Simulation summary

Mn substituting for Al at the coincidence interface of Al3Sc(111) with two sheets of graphene, one solute atom per 0.87 nm², matched at 3:16 surface cells, rotated by 30°, graphene strained by 1.8% and 1.8%; rev-vdW-DF2 (remark: not checked against measurements; an idealized interface, with no sites tried inside the graphene); segregation energy from a substitutional site in bulk Al3Sc (negative if bound) (most stable site): 0.34 eV
W substituting for Sc at the Al3Sc(111)/N-terminated WC-type TaN(0001) coincidence interface, on the most open Sc position, 1 solute per 0.87 nm², 1:4 surface-cell ratio, 0° in-plane rotation, TaN under -1.6% and -1.6% strain; DFT-r2SCAN (remark: not checked against measurements; an idealized interface, with no sites tried inside the TaN); segregation energy from a substitutional site in bulk Al3Sc (negative if bound): -0.43 eV
substitutional Mg on the Sc sublattice at the L12 Al3Sc Σ11[1-10](113) STGB, solute on the Sc site 2.6 Å away from the interface plane, boundary area of 1.11 nm² per solute atom; DFT-r2SCAN (remark: not checked against measurements); segregation energy from a substitutional site in bulk Al3Sc (negative if bound): 0.00 eV
W substituting for Al at the coincidence interface of Al3Sc(111) with N-terminated wurtzite AlN(000-1), substituting on the most compressed Al site, one solute atom per 1.16 nm², matched at 4:13 surface cells, rotated by 13.9°, AlN strained by 3.2% and 3.2%; DFT-r2SCAN (remark: not checked against measurements; an idealized interface, with no sites tried inside the AlN); segregation energy from a substitutional site in bulk Al3Sc (negative if bound): -0.25 eV